First-principles data

When tetragonal AgZnPO₄ (I4̄) is calculated with r2SCAN+rVV10, the E_f is -1.8 eV atom⁻¹. When orthorhombic RbKCdSi (Amm2) is calculated with GGA-PBEsol, the E_f is 0.0 eV atom⁻¹. When orthorhombic ordered Sr₀.₃₇₅Ca₀.₆₂₅ (Cmmm) is calculated with r2SCAN+rVV10, the E_f is 0.0 eV atom⁻¹. We ran LDA on ZrCoNiZn (F-43m) (remark: doubtful: it includes the strain energy of another functional's geometry) and found that its E_f is -0.3 eV atom⁻¹.